Simulation summary

Formula & Symmetry & Functional & B$_0$ [GPa] \\
\hline
orthorhombic TiZrS$_4$ & P2$_1$2$_1$2 & SevenNet-l3i5 (machine-learned potential) & 74 \\